Calculated properties

Task: estimate the r2SCAN result for Mg₂Ni₃In₂ in R3m.
Answer: σ_abs/V for a small spherical nanoparticle in water at λ = 400–700 nm 22 μm²/μm³ and σ_abs/V for a small spherical nanoparticle in water at λ = 700–1350 nm 4.9 μm²/μm³